Calculated properties

- In2Al2PSb2As (space group C2), on the lattice of Ga2Al2PSb2As: r²SCAN softest optical mode frequency at q = 0 (negative if unstable) 49.20 1/cm